Calculated properties

Calculations on V₄Au₂CN (P3̄m1, no. 164) with PET-OMAD-S (machine-learned potential) yield a compression modulus of 199 GPa.